Computed values

LDA on r2SCAN+rVV10 geometries predicts that a free-standing (001) film of 6 cation layers cut from anatase (I41/amd) TiO2 (2×2 cell, with 1 × (3 O replaced by 2 N) on each face per 57 Å² cell) (remark: not checked against measurements; these methods wrongly put other TiO2 phases below rutile) has an energy relative to the bulk rutile (P42/mnm) phase and free NH3 and H2O at 0 K of 730.0 meV per cation and an energy of the crystal that it was cut from relative to the bulk rutile (P42/mnm) phase of -35.8 meV per cation.